Computed values

formula  space group  system  method  ionization energy [eV]  measured
rutile-type MnF₂ (100)  -  terminated by F over Mn, from the bulk band edges  HSE  7.8  -
Sr₃Ta₂O₈ (110)  C2/c, no. 15  terminated by SrO₂ over O, from the bulk band edges  HSE  5.7  -
Zr2Ru3Sb2  R3m  (10-11) surface, ending in Zr over Ru, Sb, Ru, Zr and Ru, from the bulk band edges  HSE  3.1  -
C₁₂H₈Cl₂CoN₄S₂ (100)  P-1, no. 2  terminated by a half layer of H over CH (out of C₂HS), Cl, a half layer of C, CS, H, C, N, HN, C, C, Co, C, C, HN, N, C, H, H, CS, Cl, 2 C, Cl, H, C, C₂HS, 2 C, N, 2 H and CHN, from the bulk band edges  r2SCAN+rVV10  4.9  -
LiGdCl₄ (001)  I4₁/a, no. 88  terminated by 2 Cl over LiGd, from the bulk band edges  r²SCAN  8.3  -
chalcostibite CuSbS₂ (102)  -  terminated by S over 2 Cu, from the bulk band edges  HSE  5.5  CuSbS2 (Pnma): ionisation energy = 4.98 eV (surface cleaned in vacuo, no thermal treatment, Sb- and S-rich surface, XPS)
Ba₂SnTe₂Se₂ (010)  P2₁/m, no. 11  terminated by Se over Ba₂SnTe₂, from the bulk band edges  HSE  5.5  -
GaAl3O6  P-1  (100) surface, ending in 2 O over 2 Al, from the bulk band edges  r²SCAN  8.4  -
M'-LuTaO₄ (11-1)  -  terminated by O over O, O and TaO, from the bulk band edges  r²SCAN  7.7  -
Sr₃MgPtO₆ (10-11)  R-3c, no. 167  terminated by Sr over O, from the bulk band edges  HSE  4.8  -
BaTa₂V₂O₁₁ (10-14)  R-3m, no. 166  terminated by a half layer of Ta₂O₆ over V, from the bulk band edges  HSE  9.1  -
SrAlB3O7  Cmme  (221) surface, ending in half a plane of O over half a plane of O and BO, from the bulk band edges  r²SCAN  7.8  -
Ca₂Mn₃O₈ (100)  C2/m, no. 12  terminated by Ca over 4 O, from the bulk band edges  HSE  4.0  -
SrP₂O₆ (010)  P2₁/c, no. 14  terminated by O over PO, O, O and P, from the bulk band edges  HSE  11.2  -
GaCr(BO₃)₂ (01-12)  R-3, no. 148  terminated by a half layer of O over a half layer of B₂O₂, a half layer of O and GaCr, from the bulk band edges  r2SCAN+U  8.2  -
CuCrZrS₄ (001)  Imma, no. 74  terminated by 2 S over 2 Zr, from the bulk band edges  r²SCAN  5.4  -
tapiolite FeTa₂O₆ (110)  -  terminated by 2 O over O, from the bulk band edges  r2SCAN+U  6.5  -
K₂SrCu(NO₂)₆ (010)  Fmmm, no. 69  terminated by N over K₂O₄, from the bulk band edges  r²SCAN  5.0  -
ordered Hf₀.₂₅Ti₀.₇₅O₂ (01-1)  P-1, no. 2  terminated by TiO over a half layer of O and 2 O, from the bulk band edges  HSE  8.4  -
α-Si₃N₄ (0001)  P31c, no. 159  terminated by 3 N over Si₃N, from the bulk band edges  r²SCAN  6.9  -
Ag4SiO4  P42/n  (111) surface, ending in O over Ag, from the bulk band edges  HSE  6.5  -
NiRhF₆ (01-12)  R-3, no. 148  terminated by a half layer of F over 2 F and NiRh, from the bulk band edges  HSE  9.8  -
Sr(VO)₂(AsO₄)₂ (011)  P2₁2₁2₁, no. 19  terminated by O₃As (out of O₅As) over O, As (out of OAs₂) and O, from the bulk band edges  r2SCAN+U  6.3  -
type-I clathrate Si (100)  Pm-3n, no. 223  terminated by 2 Si over 4 Si, from the bulk band edges  r²SCAN  5.5  Si (diamond, Fd-3m): ionisation energy = 5.3 eV (single crystal, (100) face, clean 2x1 reconstructed surface)
cinnabar HgTe (10-10)  -  terminated by Te over Hg, from the bulk band edges  HSE  5.1  HgTe (F-43m): ionisation energy = 5.5 eV (photoelectric threshold)
CdZnSe2  P3m1  (10-12) surface, ending in half a plane of Se over CdSe, from the bulk band edges  HSE  6.5  -
CuMn(PO₄)₂ (010)  P2₁/m, no. 11  terminated by O over O, CuMnP₂O₄ and 2 O, from the bulk band edges  HSE  9.0  -
ordered W₀.₅Mo₀.₅S₂ (010)  Amm2, no. 38  terminated by 2 S over WMo, from the bulk band edges  HSE  5.6  -
Mg₅CrS₆ (111)  C2/m, no. 12  terminated by Mg₂S₂ over MgCrS₂, from the bulk band edges  HSE  4.5  -
Zn₂SnSe₄ (001)  I-42m, no. 121  terminated by a half layer of Sn over 2 Se, from the bulk band edges  r2SCAN+rVV10  5.4  -
GeP₂ (010)  Pbam, no. 55  terminated by P over P and P, from the bulk band edges  HSE  5.7  -
PbS (111)  Cmcm, no. 63  terminated by PbS over PbS, from the bulk band edges  r2SCAN+rVV10  5.0  PbS (Fm-3m): ionisation energy = 5 eV (photoemission threshold)